Computed values

GGA-PBEsol run on α-cristobalite SiO2(101) with a single-silanol density of 4.9 nm⁻², band of the O-H stretch of weakly hydrogen-bonded OH bonded to Si (the lower in wavenumber of 2 such; one mode per cell) at the reacting site before the step O-H* + Ir(EtCp)(cod) → O-Ir(cod)* + EtCpH (cod = 1,5-cyclooctadiene), 1.6 nm² supercell finished: average length of the stretching bonds = 0.984 Å
r2SCAN + transition-state theory with a kT/h prefactor run on •Si≡Si3 defect near the SiO2/Si(001) interface, 0.7 Å into the Si from interface 2, total charge 0, reaction: Si-H → bare Si + H in a nearby bond (remark: one path at one site in one model; the same calculation in HSE06 missed its lab check) finished: decadic logarithm of the forward rate constant in 1/s, corrected for zero-point energy, at 125 °C = -14.7, decadic logarithm of the forward rate constant in 1/s, corrected for zero-point energy, at 400 °C = -3.2
r2SCAN ΔSCF on r2SCAN+rVV10 geometries run on bare monoclinic HfO2(001), Ru atom (bonded to 4 O, and to O of the surface) of intact adsorbed RuO4, coverage 0.95 per nm² (remark: not checked against measurements; the surface is metastable, as it has a lower form; a bond of the surface opens; less sure for a transition metal in a compound) finished: initial-state term of ΔE_B(Ru 3d5/2) relative to Ru attached to 4 O in RuO4 gas = -1.94 eV
DD-PBE0 on HSE06 geometries run on A-type La2O3, Al–Sr defect pair (AlLa–SrLa), charge 0, spin 1/2, about C1 symmetry, nucleus: La with 7 O at 2.35 to 2.76 Å, 2.75 Å from the atom with the most spin (remark: a lower, rearranged state exists; the isotropic part lacks core polarization) finished: isotropic HFCC for lanthanum-139 = -18.7 MHz, anisotropic HF constant b of ¹³⁹La (defined by A∥ = a + 2b) = 0.47 MHz
rev-vdW-DF2 run on C2H6 on clean Ti(0001), intact molecule, surface coverage 0.84 nm^-2 (remark: the same calculation in r2SCAN+rVV10 missed its lab check; the program warned about an electronic state) finished: E_ads (negative for stable adsorption) = -0.34 eV
LAK on r2SCAN geometries run on amorphous In-Ga-O with In:Ga = 1:5, O atom (bonded to 1 In and 2 Ga at 1.84 to 2.14 Å) (the lower in coupling of 2 such), no defects, quench #3 (remark: such values missed their lab check; a learned potential made the glass) finished: ¹⁷O QCC (C_Q) = 4.25 MHz
r2SCAN+rVV10 + transition-state theory with a kT/h prefactor run on regular Hf-O bond near the interface of HfO2 on GaAs(110), 1.8 Å into the amorphous HfO2 from interface 1, the upper (110) face of GaAs against HfO2, total charge 0, reaction: Hf-O + H2 → Hf-H + H-O (remark: one path at one site in one model; the reactants have a lower arrangement; not checked against measurements) finished: decadic logarithm of the forward rate constant in 1/s, corrected for zero-point energy, at 125 °C = 1.5, decadic logarithm of the forward rate constant in 1/s, corrected for zero-point energy, at 400 °C = 6.4
PBEsol on r2SCAN geometries run on InN (space group P6_3mc), substitutional Sb on the In site at the (10-10) IDB*, charge state 0 (remark: not checked against measurements) finished: E_seg at the site nearest the fault plane, negative for binding = 0.064 eV, minimum segregation energy among sites near the fault, negative if attractive = -0.129 eV
HSE06 on r2SCAN geometries run on a-In–Ga–Zn–O with cation ratio In:Ga:Zn = 3:2:1, O atom (bonded to 1 In, 1 Ga and 1 Zn; 3.57 Å from the defect) at interstitial H (charge +1; as a hydroxyl; nearest metals In at 2.5 Å, Zn at 2.5 Å, Zn at 2.8 Å, In at 2.9 Å and In at 3.0 Å) (remark: such values missed their lab check; a learned potential made the glass) finished: ¹⁷O QCC (C_Q) = 5.93 MHz
r²SCAN run on S diffusion along the Rh(111)/N-terminated TiN(111) coincidence interface, commensurate 16:13 interface supercell, rotated 13.9°, TiN strained -0.4%/-0.4% (remark: this method missed its lab check; an idealized interface) finished: sum of migration energy along [-101] and any defect formation energy = 1.43 eV, sum of migration energy along [1-21] and any defect formation energy = 1.43 eV, minimum activation energy over directions, referenced to bulk diffusion = -0.74 eV, Q_gb,min − Q_bulk + E_seg = -2.04 eV
r2SCAN+rVV10 run on amorphous Si3N4 functionalized with NH2 (4.3/nm²) and NH (4.3/nm²), etch step (*N)2Si(OH)2 + H2O(g) + H2O(g) → (*N)Si(OH)3 + *NH + H2O(g) (H2O breaking the Si-N back bond, with a second H2O as the proton's relay; once the site has reacted with 1 H2O), cleavage of the 1.75 Å bond of the Si initially coordinated by O at 1.63 and 1.66 Å and N at 1.75 and 1.79 Å, cell area 1.16 nm² (remark: not checked against measurements; a better way to the gas may need less; its edge-sharing tetrahedra may be unusually reactive; one patch of a glass that a learned potential made; one site of one small amorphous model; the surface is metastable, as it has a lower form) finished: E_des of the gaseous product = 0.37 eV
r2SCAN + harmonic transition-state theory on rescaled RPBE geometries and vibrations run on Ni (space group Fm-3m), S migration by the interstitial mechanism, ferromagnetic, under 1 bar of S2, as if the solution stayed dilute and no compound formed (remark: not checked against measurements; this functional tends to overestimate metals' moments) finished: log₁₀[Φ/(atoms m⁻¹ s⁻¹)] at 100 °C = -22.1, log₁₀[Φ/(atoms m⁻¹ s⁻¹)] at 400 °C = -4.1, log₁₀[Φ/(atoms m⁻¹ s⁻¹)] at 800 °C = 4.4
HSE06 on r2SCAN geometries run on amorphous In-Ga-Zn oxide (In:Ga:Zn = 5:1:6), Zn atom (bonded to 4 O; 2.63 Å from the defect) at interstitial H (charge -1; as H on metal; nearest metals In at 1.8 Å, Ga at 2.2 Å, Zn at 2.6 Å, Zn at 2.7 Å and Ga at 2.9 Å) (remark: such values missed their lab check; a learned potential made the glass; usually not the lowest form at this charge; the sign means little, as η is near 1) finished: ⁶⁷Zn quadrupolar coupling constant C_Q = -20.5 MHz
HSE run on monoclinic ZrO2 (space group P21/c), Nb on Zr's site next to Sc on Zr's site, charge +1, spin 1/2, about C1 symmetry, nucleus: Zr with 7 O at 2.06 to 2.26 Å, 2.26 Å from the atom with the most spin (remark: a lower, rearranged state exists; the isotropic part is numerically unsure by about 3 MHz; the isotropic part lacks core polarization) finished: smallest-magnitude principal value of the ⁹¹Zr hyperfine tensor = 9.25 MHz, zirconium-91 principal hyperfine coupling (intermediate in magnitude) = 9.93 MHz, A(⁹¹Zr) principal value (largest in magnitude) = 10.9 MHz
ωB97X-D3(BJ) run on gaseous TaBr3F2 finished: net dipole moment = 0.01 D
rev-vdW-DF2 run on clean Ir(111), band of the skeletal bend at C bonded to three C and Pt (mixed with the rock of CH2 bonded to C and Ir; the 3rd highest in wavenumber of 3 such; one mode per cell) at the reacting site after the step Pt(MeCp)Me3 → C9H15Pt* + H* (Pt(MeCp)Me3 dissociates at a C-H bond of the ring's methyl), 1.0 nm² supercell (remark: not checked against measurements; the product may have lower forms) finished: I_IR per cell (E ⊥ surface) = 0.0 km/mol
harmonic transition-state theory on rev-vdW-DF2 run on cleavage of chlorine from surface-bound CH3Cl, with CH3 and Cl both staying adsorbed, on Ni2Al3(10-11) terminated by aluminum (remark: this method missed its lab check on barriers) finished: log₁₀ of the forward rate constant k_f (s⁻¹) at 200 °C = 11.0, log₁₀ of the forward rate constant k_f (s⁻¹) at 300 °C = 11.4, log₁₀ of the forward rate constant k_f (s⁻¹) at 400 °C = 11.6, log10 of the site-normalized backward rate constant in s⁻¹ at unit coverages, 300 °C = -11.7, base-10 logarithm of the reactive sticking coefficient at 300 °C = -0.2
TASK on r2SCAN+rVV10 geometries run on short-circuited TiN(111)/Al0.67Sc0.33N(0001)/TiN(111) capacitor with a wurtzite film and Ti-terminated electrodes, 8 cation planes thick, ordered alloy with zigzag chains of the rarer cation, rock-salt TiN strained to fit the film, abrupt single-domain model, with 1/3 H added for each outermost cation at its top interface, at the bottom electrode (remark: the same calculation in r2SCAN+rVV10 missed its lab check; the electrode is strained by up to 5.6%; includes any change in the interface's bonding) finished: Φ_n(P away from electrode) − Φ_n(P toward electrode) = -1.18 eV
r2SCAN ΔSCF on r2SCAN+rVV10 geometries run on hydroxylated β-Ga2O3(010) at a terminal OH coverage of 5.8 nm⁻² and a bridging OH coverage of 5.8 nm⁻², C atom (in C4H10AlO; bonded to H, O and 2 C) of the adsorbed product of the step O-H* + AlMe2(OiPr) → O-AlMe(OiPr)* + CH4, adsorbed at an areal density of 0.73/nm² (remark: its lab check passed, but had no case like this; the product may have lower forms) finished: binding energy E_b of the carbon 1s level with respect to the vacuum level of the surface without adsorbates (calibrated to one measured line) = 291.39 eV
ωB97M-V//r2SCAN+rVV10 run on (100) facet of δ-ZnCl2, reaction Zn* + Cl* + HI(g) → ZnI* + HCl(g) at a top Zn atom (originally bonded to 4 Cl), surface unit cell of 1.82 nm² (remark: not checked against measurements) finished: reaction energy of ligand uptake = -0.26 eV
r²SCAN run on a-In–Ga–Zn–O with cation ratio In:Ga:Zn = 2:1:2, O atom (of a hydroxyl; neighbours Zn at 2.13 Å (which has 5 O), In at 2.21 Å (6 O), Zn at 2.21 Å (5 O); H at 0.965 Å; 0.96 Å from the defect) at interstitial H (charge -1; as a hydroxyl; nearest metals In at 2.7 Å, Zn at 2.7 Å, Zn at 2.7 Å, Ga at 2.9 Å and Zn at 3.0 Å) (remark: not checked against measurements; a learned potential made the glass; metals trap two of the electrons, and in HSE06 such forms are almost never as stable as charge +1; includes a lasting rearrangement of the glass; without the cell's charged background, about 0.2 eV higher per unit of positive charge; with the core hole its sign may differ) finished: initial-state ΔBE(O 1s) vs. the O mean in the defect-free film = 0.33 eV, change in the atom's initial-state O 1s binding energy on introducing the defect = 0.80 eV
r2SCAN+rVV10 run on clean Mo(110), gain peak (mostly the wag of CH2 bonded to C and two Mo) in the infrared difference spectrum (after less before, reacting groups only, field normal to the surface, 20 cm-1 line width) of the step Et* → CH2=CH2* + H* (earlier: Et is adsorbed alone), 1.1 nm² supercell (remark: such values missed their lab check in r2SCAN+rVV10; the product may have lower forms) finished: harmonic frequency = 1038 cm⁻¹
HSE06 ΔSCF on r2SCAN geometries run on a-In–Ga–Zn–O with cation ratio In:Ga:Zn = 1:4:1, In atom (with a share of the trapped electrons; neighbours O at 2.12, 2.20, 2.34 and 2.50 Å; nearest metal Ga at 2.67 Å; 1.83 Å from the defect) at an O vacancy holding one H (charge -1; as H on metal; the missing O was bonded to 1 In, 1 Ga and 1 Zn; nearest metals Ga at 1.5 Å, In at 1.8 Å, Zn at 2.3 Å, In at 3.4 Å and Ga at 3.6 Å) (remark: not checked against measurements; a learned potential made the glass; metals trap two of the electrons, and in HSE06 such forms are almost never as stable as charge +1; without the cell's charged background, about 0.2 eV higher per unit of positive charge) finished: ΔBE(In 3d) relative to the In mean in the defect-free film = -0.48 eV
HSE06 ΔSCF on r2SCAN geometries run on amorphous Ga-Zn-O with Ga:Zn = 1:2, O atom (neighbours Ga at 1.87 Å (which has 4 O), Ga at 1.95 Å (4 O), Zn at 2.07 Å (4 O), Zn at 2.16 Å (4 O); 2.89 Å from the defect) at an O vacancy (charge +2; the missing O was bonded to 3 Zn; nearest metals Zn at 2.1 Å, Zn at 2.7 Å, Zn at 2.7 Å, Ga at 3.2 Å and Zn at 3.3 Å) (remark: not checked against measurements; a learned potential made the glass; includes a lasting rearrangement of the glass; without the cell's charged background, about 0.2 eV higher per unit of positive charge) finished: ΔBE(O 1s) relative to the O mean in the defect-free film = 0.72 eV
harmonic transition-state theory on rev-vdW-DF2 run on elementary step CH3* → CH2* + H* at the Co/Si-terminated (110) surface of CoSi2 (remark: this method missed its lab check on barriers) finished: log₁₀ of the forward rate constant k_f (s⁻¹) at 200 °C = 7.3, log₁₀ of the forward rate constant k_f (s⁻¹) at 300 °C = 8.2, log₁₀ of the forward rate constant k_f (s⁻¹) at 400 °C = 8.8, log10 of the site-normalized backward rate constant in s⁻¹ at unit coverages, 300 °C = 7.5
GGA-PBEsol run on (0001)-oriented α-Al2O3 with a bare surface, band of the antisymmetric deformation of CH3 bonded to Si (mixed with the umbrella of CH3 bonded to N; antisymmetric deformation of CH3 bonded to N; 5 modes per cell) at the reacting site after the step SiMe2(NMe2)2 → SiMe2(NMe2)* + NMe2*, 1.4 nm² supercell (remark: such values missed their lab check in r2SCAN+rVV10; other bonds also changed, which the equation doesn't show; the product may have lower forms) finished: intensity-weighted mean harmonic frequency = 1383 cm⁻¹
HSE06 on r2SCAN geometries run on 3C-SiC (F-43m) with Mg on 3.12% of the C sites (1.5×10²¹ cm⁻³), periodic array of neutral dopants, at the undoped r2SCAN lattice, site symmetry 3m, no spin-orbit coupling (remark: not checked against measurements; another form is close in energy, and other methods may prefer it) finished: doping-induced energy shift of the bottom level of the split CB edge manifold = -0.594 eV, fraction of conduction-band-edge spectral weight in the lowest of the split levels = 9 %, ΔE of the second-lowest split CBM level (doped minus undoped) = -0.020 eV, Bloch spectral weight of the next-to-lowest level of the split CB edge = 56 %, ΔE on doping (3rd-lowest sublevel of the split CB edge) = 0.072 eV, spectral weight of the third-lowest CBM-derived level = 31 %
r²SCAN run on diamond (C), Be–N defect pair (BeC–NC), most stable geometry for each charge state finished: lowest eigenvalue of the elastic dipole tensor in charge state +1, with the Fermi level at the VBM (positive for lattice expansion) = 7.9 eV, intermediate principal value of the force dipole tensor (elastic dipole, positive for dilation of the crystal) in the +1 charge state, E_F at the valence band top = 7.9 eV, most positive principal value of the elastic dipole tensor for charge state +1, Fermi level pinned at the VBM (positive for an expansive defect) = 14.8 eV
DFT-LDA run on SrTiO3/BaZrO3 superlattice (perovskite structure, (111) orientation), alternating 2 and 2 cation layers, stress-free, space group P1, pseudocubic axes with a ≤ b ≤ c (remark: not checked against measurements) finished: a-axis length = 3.995 Å, cell parameter along the b axis = 3.997 Å, lattice parameter c = 4.021 Å, V_cell/Z = 64.22 Å3, average bond angle at anions shared by neighboring octahedra = 170.3 °, max. cell-angle deviation from 90° = 0.2 °
G0W0@ωB97X-D3(BJ)//ωB97X-D3(BJ) run on gaseous Co(CO)2(NO)(py), name: dicarbonyl(nitrosyl)(pyridine)cobalt (remark: not checked against measurements; spin-contaminated) finished: ionisation energy of occupied level 31, counted from the highest, degenerate levels grouped = 19.8 eV, ionisation energy of occupied level 32, counted from the highest, degenerate levels grouped = 21.3 eV, ionisation energy of occupied level 33, counted from the highest, degenerate levels grouped = 21.5 eV, ionisation energy of occupied level 34, counted from the highest, degenerate levels grouped = 25.0 eV, ionisation energy of occupied level 35, counted from the highest, degenerate levels grouped = 26.0 eV, ionisation energy of occupied level 36, counted from the highest, degenerate levels grouped = 30.0 eV
r2SCAN with a full core hole run on amorphous In-Ga-Zn oxide (In:Ga:Zn = 1:3:2), O atom (neighbours Ga at 1.84 Å (which has 4 O), Ga at 1.86 Å (5 O), In at 2.22 Å (6 O)), defect-free, quenched sample 8, 1 eV broadening, energy scale calibrated to ZnO's measured peak (remark: such values missed their lab check; a learned potential made the glass) finished: oxygen K-edge photoabsorption onset (defined by σ reaching 0.25 Mb) = 532.47 eV, O K-edge XAS intensity-weighted average energy (IWAE, 528–548 eV) = 538.81 eV, energy of the 1st of 2 peaks in the oxygen K-edge X-ray absorption spectrum = 534.2 eV, position of the 2nd of 2 oxygen K-edge absorption peaks = 538.3 eV
LAK on r2SCAN geometries run on a-In–Ga–Zn–O with cation ratio In:Ga:Zn = 1:3:6, O atom (bonded to 1 Ga and 3 Zn; 3.64 Å from the defect) at interstitial H (charge -1; as a hydroxyl; nearest metals Ga at 2.3 Å, Zn at 2.3 Å, Zn at 2.6 Å, Zn at 2.7 Å and Zn at 2.8 Å) (remark: such values missed their lab check; a learned potential made the glass; metals trap two of the electrons, and in HSE06 such forms are almost never as stable as charge +1) finished: ¹⁷O QCC (C_Q) = 1.67 MHz